DFT results

breakdown of Al(CH3)Br already adsorbed on molybdenum (111) into AlBr* and CH3*; r2SCAN+rVV10//rev-vdW-DF2 (remark: this method puts whole depositions too far uphill); reaction energy (each species adsorbed separately) -0.08 eV
gaseous PbCl2, name: lead dichloride; ωB97M-V//ωB97X-D3(BJ) (remark: not checked against measurements); vertical ionization energy 10.43 eV; adiabatic ionization energy 9.99 eV; vertical electron affinity 1.54 eV; adiabatic electron affinity 1.79 eV; anion vertical detachment energy 1.97 eV